First-principles data

bare Pnma-NiSi(010) (shortest cell edge along b), Se atom (bonded to Si and 2 Ni of the surface) of reacted H2Se (split into Se (on Ni and Si) and 2 × H (on Si)), adsorbate coverage of 0.89 per nm²
functional: PBEsol ΔSCF on r²SCAN+rVV10 geometries
remark: its lab check passed, but had no case like this; the thin slab distorts; the surface is metastable, as it has a lower form; its calibration, in a metal, may not carry over; other products may be lower
Se 3d5/2 BE (vs. EF, one-point calibration to experiment): 53.63 eV